the AlN(0001)–Ni3B interface was studied in r2SCAN, where its interfacial energy σ equals 2.35 J m-2.

Within r2SCAN, ScH2 on ZnO(0001) is found to have an interfacial energy σ of -4.52 J m-2.

Within r2SCAN, the BAs(001)–Mo interface is found to have an interfacial energy σ of 1.50 J m-2.

the ZnO(000-1)–HfH2 interface was studied in r2SCAN, where its interfacial energy σ equals -4.24 J m-2.